Formula; Space group; Method; Result; measured
Mn3CoB4; Pm; DFT (PBE); "calculated density 6.77 g cm⁻³; E_hull (compound itself excluded from the hull) 31 meV/atom; atomization energy per atom 5.65 eV/atom; D(EF) 0.47 per eV per atom"; -
KOH·2H2O; Pmc21; r2SCAN+rVV10; "calculated density 1.83 g cm⁻³; E_hull (compound itself excluded from the hull) 13 meV/atom; atomization energy per atom 3.59 eV/atom"; -
CH3OSCl; P21/c; r2SCAN+D4; "calculated density 1.74 g cm⁻³; E_hull (compound itself excluded from the hull) 262 meV/atom"; -
RuIr3; I4/mmm; r2SCAN meta-GGA; "calculated density 20.07 g cm⁻³; atomization energy per atom 6.95 eV/atom; D(EF) 0.83 per eV per atom"; -
NdZnSb2; P4/nmm; r2SCAN+rVV10; "calculated density 7.41 g cm⁻³; E_hull (compound itself excluded from the hull) 91 meV/atom; D(EF) 0.43 per eV per atom"; -
CsSrF3; P4/mbm; r2SCAN meta-GGA; "calculated density 4.30 g cm⁻³; E_hull (compound itself excluded from the hull) 16 meV/atom; atomization energy per atom 4.69 eV/atom"; -
C2/c FeSiO3 clinopyroxene; -; r2SCAN+U; "calculated density 4.07 g cm⁻³; E_hull (compound itself excluded from the hull) -9 meV/atom"; FeSiO3 (orthoferrosilite (enstatite type), Pbca): density 3.998 g/cm³ (298 K, X-ray diffraction)
La2Mn3FeSi4; P-4m2; r2SCAN meta-GGA; "calculated density 5.65 g cm⁻³; E_hull (compound itself excluded from the hull) 12 meV/atom; atomization energy per atom 4.68 eV/atom; D(EF) 0.28 per eV per atom"; -
Sm3Ru; Pnma; DFT (PBE); "calculated density 8.08 g cm⁻³; E_hull (compound itself excluded from the hull) -4 meV/atom; D(EF) 0.88 per eV per atom"; -
EuMgAg; Pnma; DFT (PBE); "calculated density 5.95 g cm⁻³; E_hull (compound itself excluded from the hull) -44 meV/atom; atomization energy per atom 2.28 eV/atom; D(EF) 0.84 per eV per atom"; -
Ca2Zn2P2Te; R3m; r2SCAN+rVV10; "calculated density 4.06 g cm⁻³; E_hull (compound itself excluded from the hull) 195 meV/atom; atomization energy per atom 3.44 eV/atom"; -
RbCoCrF6; C2/m; r2SCAN+U; "calculated density 3.78 g cm⁻³; E_hull (compound itself excluded from the hull) -8 meV/atom"; -
BaCo(CO3)2; R-3m; r2SCAN meta-GGA; "calculated density 4.30 g cm⁻³; E_hull (compound itself excluded from the hull) 29 meV/atom; atomization energy per atom 5.79 eV/atom"; -
La4Mn3O12; P-1; r2SCAN meta-GGA; "calculated density 6.71 g cm⁻³; atomization energy per atom 6.09 eV/atom"; -
Sr4Sn3VO12; P1; r2SCAN+U; "calculated density 6.11 g cm⁻³; E_hull (compound itself excluded from the hull) 25 meV/atom"; -
zavaritskite (BiOF); P4/nmm; r2SCAN meta-GGA; "calculated density 9.30 g cm⁻³; E_hull (compound itself excluded from the hull) -24 meV/atom"; density 9 g/cm³ (zavaritskite, measured specific gravity)